First-principles data

rev-vdW-DF2 on r2SCAN+rVV10 geometries predicts that the reaction Si-H + H2O → Si-OH + H2 of one molecule with one Si-H bond in hydrogenated amorphous silicon nitride (a-SiN:H, 20 at.% H, Si<sub>44</sub>N<sub>62</sub>H<sub>26</sub> supercell) (one representative scissile bond of 1.47 Å, first coordination shells: 1 H and 3 N around the attacked Si, 1 Si around the leaving H) (remark: not checked against measurements; the glass is a bond-switching model) has an energy of the molecular precursor state relative to the gas-phase molecule plus the empty glass of -0.73 eV.

PBE0-D3(BJ) on r2SCAN+rVV10 geometries gives the reaction Si-Si + NH3 → Si-NH2 + H-Si of one molecule with one Si-Si bond in Si<sub>40</sub>C<sub>44</sub>H<sub>60</sub> model of a-SiC:H at 42 at% H (one typical scissile bond of 2.21 Å, first coordination shell of the attacked Si: 1 H, 2 C, 1 Si, of the leaving Si: 3 C, 1 Si at 88°, 100° and 115° from the bond) (remark: not checked against measurements; the glass is a bond-switching model) an energy of the molecular precursor state relative to the gas-phase molecule plus the empty glass of -0.06 eV.